Simulation summary

Calculations on the reaction SiHN(CH3)2* → SiN(CH3)2* + H* on Ni/Si-terminated NiSi(010) (axes b < a < c) with harmonic transition-state theory on rev-vdW-DF2 (remark: this method missed its lab check on barriers) yield a log10 of the rate constant of the forward reaction in s⁻¹ at 200 °C of 7.3, a log10 of the rate constant of the forward reaction in s⁻¹ at 300 °C of 8.7, a log10 of the rate constant of the forward reaction in s⁻¹ at 400 °C of 9.7 and a log10 of the reverse rate constant in s⁻¹ at 300 °C, per site at unit coverages of 8.2.
With rev-vdW-DF2, we obtain for the reaction Ta(N(CH3)2)5(NH2)* → Ta(HN(CH3)2)(N(CH3)2)4(NH)* on N-terminated ε-TaN(10-11) (remark: this method puts whole depositions too far uphill) a reaction energy E$_{rxn}$, non-interacting separate adsorbates of -0.10 eV.
With PBEsol ΔSCF on r²SCAN+rVV10 geometries, we obtain for a C atom (bonded to 3 H and C; one of 4 alike) of intact adsorbed Hf(NEtMe)4 on hydroxylated monoclinic HfO2(-111), with 2.3 terminal OH, 2.3 bridging OH and 2.3 H2O per nm² (coverage 0.76 per nm²) (remark: not checked against measurements; at best metastable, as a reacted form is lower; a bond of the surface opens) a BE(C 1s) − BE(C 1s of C bonded to 3 H and one C in Hf(NEtMe)4 gas) of -0.50 eV.
With r2SCAN, we obtain for Ge$_\text{Si}$ in cubic Mo$_{3}$Si (Pm$\bar{3}$n) a QTAIM atomic charge q(Ge) of -0.65 e, a magnetic moment on the Ge atom of 0 μB, a V$_{rel}$ of 1.8 Å³ and a shortest Ge-Mo interatomic distance of 2.75 Å.
With RPBE on rescaled PBEsol geometries, we obtain for a free-standing 0.73 nm thick (110) film of Ni (Fm-3m) (6 atomic layers) a Fermi-level DOS per atom of 1.63 states/(eV atom).
With PBEsol, we obtain for the V$_\text{Ta}$–Co$_\text{Ta}$ pair in cubic Ta (Im$\bar{3}$m) (lowest-energy structure on the migration pathway) (remark: this method missed its lab check) a V$_{rel}$ of -16.1 Å³.
Calculations on a-La$_{2}$O$_{3}$/a-HfO$_{2}$ interface with a nearby oxygen vacancy (a-La$_{2}$O$_{3}$ side, 5.7 Å from interface 1, site with 4 La nearest neighbors) with HSE06 (remark: one site in one model) yield a net spin magnetic moment in charge state +1 of 1 μB, a minimum La–La distance across the vacancy (q = +1) of 3.72 Å and a peak single-atom spin from Hirshfeld population analysis, on La, in the +1 charge state of 0.26 μB.
With r²SCAN+rVV10, we obtain for the band of the Si-O stretch of O bonded to Hf and Si (mixed with the Hf-O stretch of O bonded to Hf and Si; bend of OH bonded to Si; one mode per cell) at the reacting site after the step Si-O-H* + HfCl4 → Si-O-HfCl3* + HCl (earlier: SiCl4 binds at O-H and loses Cl as HCl, then H2O replaces the grafted group's Cl with OH, releasing HCl (three times)) on Q³ α-cristobalite SiO$_{2}$(101) surface (4.9 SiOH nm⁻²) (cell area 1.6 nm²) (remark: the product may have lower forms) a mean internuclear distance r of the bonds taking part in the stretch of 1.630 Å, an interatomic force constant along the bond axis, from the Cartesian Hessian of 21.8 eV/Å² and a contribution of the assigned motion to the band of 33 %.
Calculations on Sr/Zr co-doped rocksalt GaN with 4.17% Sr and 4.17% Zr on the cation sites (fully relaxed Ga$_{44}$Sr$_{2}$Zr$_{2}$N$_{48}$ supercell, one special quasi-random structure) with HSE06 on r²SCAN+rVV10 geometries (remark: this method missed its lab check) yield a theoretical band gap (counting any defect levels) of 1.81 eV.
Calculations on an O atom (bonded to 4 In; 2.53 Å from the defect) at an O vacancy holding two H (charge 0; as two H on metals; the missing O was bonded to 2 In and 2 Zn; nearest metals Zn at 2.0 Å, In at 2.1 Å, Zn at 2.5 Å, In at 2.7 Å and In at 3.4 Å) in non-crystalline In-Zn oxide of metal composition In:Zn = 1:1 with r2SCAN (remark: not checked against measurements; a learned potential made the glass; the structure isn't a minimum in HSE06; with the core hole its sign may differ) yield an initial-state O 1s core-level shift (CLS) from the mean O binding energy in the defect-free film of 0.23 eV and an O 1s binding energy shift in the initial-state approximation, relative to the same atom without the defect of -0.09 eV.
With PBEsol ΔSCF on r²SCAN geometries, we obtain for B on N's site in BN (F-43m) (charge +4, atom: B with 3 N at 1.57 to 1.58 Å and 4 B at 1.87 to 2.06 Å, part of the defect) (remark: such values missed their lab check, which had only other elements; less sure, as charge may have moved towards the hole) a B 1s core-level shift relative to the perfect crystal of 4.05 eV.
With RPBE, we obtain for in-plane C diffusion in the Σ5 (210)/[001] symmetric tilt GB of BCC Mo (remark: the same calculation in r2SCAN missed its lab check) a Q along [001] (formation + migration) of 1.42 eV, a Q along [1$\bar{2}$0] (formation + migration) of 1.72 eV, an activation energy in the easiest direction minus the bulk value of 0.18 eV and a ΔQ + E$_{seg}$ for the direction of lowest activation energy, with ΔQ = Q$_{gb}$ − Q$_{bulk}$ of -1.92 eV.
With PW6B95-D3(BJ)//ωB97X-D3(BJ), we obtain for the gas-phase protolysis MoOCl3 + HN(CH3)2 → MoO(N(CH3)2)Cl2 + HCl (remark: the same calculation in ωB97M-V missed its lab check on activation energies) an enthalpy of activation at 298 K (doublet pathway, from separated reactants) of 15.6 kJ/mol.
Calculations on silicon diffusion by exchange with a vacancy in cubic ScAl (Pm$\bar{3}$m) (begun from Si on an Sc site and an Sc vacancy, lowest pair configuration with Si relocated to an Al site) with optB86b-vdW on r²SCAN geometries (remark: not checked against measurements; may not be converged with the cell's size; the host rearranges differently round the pair and the lone vacancy) yield a binding energy of the solute–vacancy pair (positive values mean binding) of 0.48 eV.
With ωB97M-V//ωB97X-D3(BJ), we obtain for the gas-phase protolysis VOCl3 + (CH3)3CNH2 → VO((CH3)3CNH)Cl2 + HCl (remark: this method missed its lab check on transition metals' reaction enthalpies) a 298 K reaction enthalpy of -8.6 kJ/mol, a free enthalpy of reaction Δ$_{r}$G at 100 °C and 1 bar of 0.6 kJ/mol, a free enthalpy of reaction Δ$_{r}$G at 200 °C and 1 bar of 3.5 kJ/mol, a free enthalpy of reaction Δ$_{r}$G at 300 °C and 1 bar of 6.3 kJ/mol and a free enthalpy of reaction Δ$_{r}$G at 400 °C and 1 bar of 9.1 kJ/mol.
Calculations on a Ga atom (neighbours O at 1.82, 1.84, 1.96, 2.07 and 2.26 Å; nearest metal Zn at 2.97 Å; 2.34 Å from the defect) at interstitial H (charge +1; as a hydroxyl; nearest metals Ga at 2.3 Å, Zn at 2.4 Å, Zn at 2.4 Å, Ga at 2.7 Å and Ga at 3.0 Å) in amorphous In-Ga-Zn oxide (In:Ga:Zn = 1:4:1) with HSE06 on r²SCAN geometries (remark: such values missed their lab check; a learned potential made the glass) yield a ⁷¹Ga NMR quadrupolar coupling parameter C_Q of -39.6 MHz and a η (EFG) of 0.09.
With r2SCAN, we obtain for an O atom (bonded to 3 In; 2.83 Å from the defect) at an O vacancy (charge 0; the missing O was bonded to 2 In and 1 Ga; nearest metals In at 1.4 Å, Ga at 1.8 Å, In at 2.9 Å, In at 3.3 Å and Zn at 3.5 Å) in amorphous In-Ga-Zn-O (In:Ga:Zn = 3:1:1) (remark: such values missed their lab check; a learned potential made the glass; includes a lasting rearrangement of the glass) a ¹⁷O quadrupole coupling constant (C_Q) of 3.22 MHz and a η (EFG) of 0.53.
Calculations on Al(CH$_{3}$CH(CH$_{2}$)CH$_{3}$)3 adspecies on the (110) surface of Al/Ru-terminated RuAl with detailed balance with unit sticking on optB88-vdW//rev-vdW-DF2 (remark: the same calculation in rev-vdW-DF2 missed its lab check on binding energies) yield a log10(k$_{des}$/s⁻¹) at 200 °C of -8.8, a log10(k$_{des}$/s⁻¹) at 300 °C of -3.8 and a log10(k$_{des}$/s⁻¹) at 400 °C of -0.3.
Calculations on a surface O atom (bonded to 3 Ru, and to Ti of the adsorbate; 0.4 Å above the adsorbate-free surface's top heavy atom) beside intact adsorbed TiBr4 on Ru(0001)-(2×2) with 0.25 ML of O in hcp sites (areal coverage of 0.99 per square nanometer) with PBEsol ΔSCF on r²SCAN+rVV10 geometries (remark: its lab check passed, but had no case like this; partly dissociated, with a bond stretched by over 18%; at best metastable, as a reacted form is lower; a bond of the surface opens) yield an O 1s binding energy (referenced to the Fermi level, calibrated to one measured line) of 530.69 eV.
Calculations on the reaction SiCl3* + H* → SiCl2* + HCl(g) (elimination from an adsorbed fragment; the group's Cl leaves with the other site's H, and its Si atom bonds to that site) at neighbouring atoms of two dimers in one row (Ge-SiCl3 and Ge-H) on otherwise H-terminated Ge(001)-(2×1) (2.56 nm² surface cell) with HSE06-D3(BJ)//r²SCAN+rVV10 with a ωB97M-V cluster correction (remark: not checked against measurements) yield an energy change of reaction, final state = separated products of 2.08 eV, a ΔE$_{rxn}$ (adsorbed products, before desorption) of 1.78 eV and a desorption energy of the volatile product of 0.30 eV.
With rev-vdW-DF2 on r²SCAN+rVV10 geometries, we obtain for the reaction As-Se + H2 → As-H + H-Se of one molecule with one As-Se bond in amorphous As2Se3 (lowest found in a search over such bonds) (remark: the same calculation in r2SCAN+rVV10 missed its lab check on reaction energies; a learned potential made the glass) an E(product) − E(empty glass) − E(free molecule) of 0.31 eV.
Calculations on a Si atom (bonded to 2 Si at 2.36 Å and 1 Ge at 2.48 Å; 2.1 Å from the defect's centre; 6.0 Å into the Si0.5Ge0.5 from the interface) at a Ge vacancy (charge -2; 4.9 Å into the Si0.5Ge0.5 from the interface) in a stack of Si$_{0.5}$Ge$_{0.5}$ grown pseudomorphically on Si(001) with HSE06 ΔSCF (remark: atoms' shifts narrowly missed their lab check; one small model of the interface; the frozen core made Si's shifts 12% too large in test molecules) yield a Si 2p chemical shift relative to the same atom in the absence of the defect of -0.83 eV.
With r²SCAN+rVV10, we obtain for an MFM capacitor of tetragonal (P4mm) KNbO$_{3}$ (001) with its Co-terminated CoAl(001) top and bottom electrodes shorted (16 cation planes thick, ending in NbO2 below and KO above, CsCl-type CoAl strained to fit the film, abrupt single-domain model, polarized toward the top interface, at the interface that the polarization points away from) (remark: not checked against measurements) a distance along the interface normal from the film's last cations to the 1st electrode layer of 1.94 Å, an intralayer buckling of the electrode's 1st layer of 0.00 Å, a Bader charge per unit area of the electrode half nearer the interface of 1.06 e/nm², an average Bader charge of the film's outermost O atoms of -1.19 e and a signed distance from the film's outermost cation plane to its outermost oxygen atom (outward positive) of 0.05 Å.
With HSE06, we obtain for the Ti$_\text{Mg}$–Sc$_\text{Mg}$ pair in cubic MgO (Fm$\bar{3}$m) (global-minimum configuration found for each charge state) (remark: the supercell may bias an open shell's anisotropy; not checked against measurements) a minimum dE_f/dε over defect orientations for biaxial tensile strain in the (001) plane, charge state 0 of -126 meV/%, a largest (most positive or least negative) strain derivative of the formation energy among defect orientations, (001) biaxial tension, q = 0 of -102 meV/%, a minimum ∂E$_{form}$/∂ε over orientations, uniaxial tension along [110] with lateral relaxation, charge state 0 of -84 meV/% and a highest slope of formation energy vs. tensile strain among defect orientations, uniaxial stress along [110], charge 0 of -13 meV/%.